formula & case & functional & remark & ⁷¹Ga quadrupole coupling constant (C_Q) [MHz] & quadrupolar asymmetry \\
\hline
a-InGaZnO₄ (cooling rate 270 K/ps) & Ga atom (with a share of the trapped electrons; neighbours O at 1.84, 1.84 and 1.86 Å; nearest metal In at 2.57 Å; 3.54 Å from the defect) at interstitial H (charge -1; as a hydroxyl; nearest metals Zn at 2.6 Å, Zn at 2.7 Å, Zn at 2.8 Å, In at 2.9 Å and In at 3.3 Å) & LAK on r2SCAN geometries & such values missed their lab check; a learned potential made the glass; metals trap two of the electrons, and in HSE06 such forms are almost never as stable as charge +1; includes a lasting rearrangement of the glass & 10.2 & 0.32 \\